Calculated properties

TASK run on Si-site Al near the boundary between SiO2 and polar-face 4H-SiC, 1.3 Å into the amorphous SiO2 from interface 2, the C face, (000-1), of 4H-SiC against SiO2, at a site bonded to 1 C + 3 O (remark: one site in one model; the same calculation in HSE06 missed its lab check) finished: transition level above valence band of 4H-SiC (0/-1) = 0.01 eV